{"formula": "the reaction CHCHCHCHCCH* + O* → CHCCHCHCCH* + OH* on W(110)", "xc": "optB88-vdW//rev-vdW-DF2", "remark": "not checked against measurements", "reaction energy (each species adsorbed separately) [eV]": 0.14}
{"formula": "baddeleyite-type HfO2", "case": "defect pair of a F interstitial and Nb at the Hf position (F_i–Nb_Hf), lowest-energy structure taken separately for each charge", "xc": "DD-r2SCAN", "remark": "not checked against measurements", "relaxation volume (charge -1, Fermi level at the valence band top) [Å³]": 2.6, "relaxation volume (charge -1, Fermi level at the conduction band bottom) [Å³]": 1.3}
{"formula": "SnO2 in non-crystalline form", "case": "one H2 molecule", "xc": "transition-state theory on PBE0-D3(BJ) on r2SCAN+rVV10 geometries", "remark": "not checked against measurements; a learned potential made the glass; for the intact gas, which may also react with the glass; uncertain by an order of magnitude or more; a real film may be far more permeable; in some cells a lower path may be missing", "log10 of the permeability in mol/(m s Pa) (dilute gas, 25 °C, median over 5 cells)": -49.0, "log10 of the permeability in mol/(m s Pa) (dilute gas, 200 °C, median over 5 cells)": -36.0, "log10 of the permeability in mol/(m s Pa) (dilute gas, 400 °C, median over 5 cells)": -29.5}
{"formula": "reaction Rh(C2H4)2(acac)* → Rh(C2H4)(acac)* + C2H4* on Rh(111) precovered with 10.2 O per nm²", "case": "1.57 nm² cell, acac: acetylacetonate", "xc": "r2SCAN+rVV10//rev-vdW-DF2", "remark": "the same calculation in rev-vdW-DF2 missed its lab check on clean surfaces' barriers; the energy of spin polarization is rev-vdW-DF2's; any barrier to entering the layer is left out; the slab's lower magnetic state isn't used", "energy of the transition state relative to the gas-phase reactant [eV]": -0.58}